{"formula": "Y-Pa-Fe compound YPaFe4", "sg": "F-43m, no. 216", "xc": "r²SCAN", "ρ [g/cc]": 9.30, "energy relative to competing phases [meV atom⁻¹]": 76, "E_coh [eV atom⁻¹]": 4.80, "total DOS at the Fermi energy [per eV per atom]": 0.86}
{"formula": "RhSF", "sg": "P2/m", "xc": "r²SCAN", "net spin moment [μB/atom]": 0.00}
{"formula": "Ho2CrO5 (holmium chromium oxide)", "sg": "Pnma, no. 62", "xc": "r2SCANh", "formation energy from the elements [eV atom⁻¹]": -3.31}
{"formula": "Pd3Te2 (palladium telluride)", "sg": "P21/m, no. 11", "xc": "r²SCAN", "modulus of rigidity [GPa]": 22, "Young's modulus (Y) [GPa]": 58}
{"formula": "Hf3ReOs3Ir9", "sg": "Fm-3m", "xc": "r²SCAN", "average volume per atom [Å³/atom]": 15.1}
{"formula": "CoRh3O6 (cobalt rhodium oxide)", "sg": "C2/m, no. 12", "xc": "r2SCAN+U", "ρ [g/cc]": 6.67, "energy relative to competing phases [meV atom⁻¹]": 151, "total DOS at the Fermi energy [per eV per atom]": 0.27}
{"formula": "Zr3MoN5 (zirconium molybdenum nitride)", "sg": "P2/m, no. 10", "xc": "r²SCAN", "formation energy from the elements [eV atom⁻¹]": -1.50}
{"formula": "Co4CuC4 (cobalt copper carbide)", "sg": "P-3m1, no. 164", "xc": "r²SCAN", "average volume per atom [Å³/atom]": 10.3}
{"formula": "WRe3C2 (tungsten rhenium carbide)", "sg": "P-3m1, no. 164", "xc": "r²SCAN", "bulk modulus B [GPa]": 407}
{"formula": "NaAlTe2 (sodium aluminum telluride)", "sg": "I-42d, no. 122", "xc": "r²SCAN", "bulk modulus B [GPa]": 24}
{"formula": "ErMo3", "sg": "P4/nmm", "xc": "r²SCAN", "average volume per atom [Å³/atom]": 18.7}
{"formula": "Zr8CoNi5Pd3Pb8(11-23) surface", "sg": "R3m, no. 160", "xc": "PBEsol", "E_surf [J/m²]": 1.78}